DFT-PBEsol run on FeB2 in P6/mmm, No. 191 finished: longitudinal speed of sound in a polycrystal = 9.094 km/s, transverse speed of sound in a polycrystal = 4.866 km/s, elastic Debye temperature = 843.8 K
PET-OMat-S (machine-learned potential) run on Co2TiZr in Fm-3m, No. 225 finished: longitudinal speed of sound in a polycrystal = 5.341 km/s, transverse speed of sound in a polycrystal = 2.678 km/s, elastic Debye temperature = 364.0 K